First-principles data

[r2SCAN meta-GGA] Au2Pd (R-3m): absorption of a small sphere in water (400 to 700 nm) = 22 μm²/μm³, absorption of a small sphere in water (700 to 1350 nm) = 4.1 μm²/μm³
[r2SCAN meta-GGA] IrZrHf2N (Cmcm): absorption of a small sphere in water (400 to 700 nm) = 16 μm²/μm³, absorption of a small sphere in water (700 to 1350 nm) = 4.8 μm²/μm³
[r2SCAN meta-GGA] BiAu2Tb5 (I4/mcm): absorption of a small sphere in water (400 to 700 nm) = 22 μm²/μm³, absorption of a small sphere in water (700 to 1350 nm) = 6.5 μm²/μm³
[r2SCAN meta-GGA] ScZrAgIn (F-43m): absorption of a small sphere in water (400 to 700 nm) = 19 μm²/μm³, absorption of a small sphere in water (700 to 1350 nm) = 6.7 μm²/μm³
[r2SCAN meta-GGA] SnTiSc2N (P4/mmm): absorption of a small sphere in water (400 to 700 nm) = 16 μm²/μm³, absorption of a small sphere in water (700 to 1350 nm) = 6.4 μm²/μm³
[r2SCAN meta-GGA] In3Pt12Mg (P4/mmm): absorption of a small sphere in water (400 to 700 nm) = 12 μm²/μm³, absorption of a small sphere in water (700 to 1350 nm) = 4.5 μm²/μm³
[r2SCAN meta-GGA] AlNiAs (F-43m): absorption of a small sphere in water (400 to 700 nm) = 8.2 μm²/μm³, absorption of a small sphere in water (700 to 1350 nm) = 3.9 μm²/μm³
[r2SCAN meta-GGA] Y3Pd2Sn3 (Cmcm): absorption of a small sphere in water (400 to 700 nm) = 17 μm²/μm³, absorption of a small sphere in water (700 to 1350 nm) = 6.2 μm²/μm³
[r2SCAN meta-GGA] LaNi2Cu3 (P6/mmm): absorption of a small sphere in water (400 to 700 nm) = 19 μm²/μm³, absorption of a small sphere in water (700 to 1350 nm) = 4.0 μm²/μm³
[r2SCAN meta-GGA] InZnRh2 (P4/mmm): absorption of a small sphere in water (400 to 700 nm) = 18 μm²/μm³, absorption of a small sphere in water (700 to 1350 nm) = 7.0 μm²/μm³
[r2SCAN meta-GGA] LiBa3Os2O9 (P63/mmc): absorption of a small sphere in water (400 to 700 nm) = 9.1 μm²/μm³, absorption of a small sphere in water (700 to 1350 nm) = 3.6 μm²/μm³
[r2SCAN meta-GGA] Cu3Mg4 (P6/mmm): absorption of a small sphere in water (400 to 700 nm) = 13 μm²/μm³, absorption of a small sphere in water (700 to 1350 nm) = 1.7 μm²/μm³
[r2SCAN meta-GGA] InZnY (P63mc): absorption of a small sphere in water (400 to 700 nm) = 15 μm²/μm³, absorption of a small sphere in water (700 to 1350 nm) = 3.0 μm²/μm³
[r2SCAN meta-GGA] ZnZr2 (I4/mcm): absorption of a small sphere in water (400 to 700 nm) = 15 μm²/μm³, absorption of a small sphere in water (700 to 1350 nm) = 3.8 μm²/μm³
[r2SCAN meta-GGA] Ga6InZn2 (C2/m): absorption of a small sphere in water (400 to 700 nm) = 4.6 μm²/μm³, absorption of a small sphere in water (700 to 1350 nm) = 1.4 μm²/μm³
[r2SCAN meta-GGA] Pb3Zr5O (P63/mcm): absorption of a small sphere in water (400 to 700 nm) = 13 μm²/μm³, absorption of a small sphere in water (700 to 1350 nm) = 5.5 μm²/μm³